First-principles data

r²SCAN shifted to the HSE06 gap run on Ag2HfF6 [C2/c, monoclinic] finished: static refractive index n(0) = 1.67, high-frequency dielectric constant ε∞ = 2.78, refractive index at a wavelength of 589 nm = 1.68, long-wavelength Δn = 0.023, 589 nm birefringence = 0.025, V-number = 61
r²SCAN+U+rVV10 run on (NH4)2VOF4·H2O [P21/c, monoclinic] finished: mean Bader charge on nitrogen atoms = -1.18 e, mean Bader charge on hydrogen atoms = 0.54 e, mean Bader charge on vanadium atoms = 2.22 e, mean Bader charge on oxygen atoms = -1.08 e, mean Bader charge on fluorine atoms = -0.77 e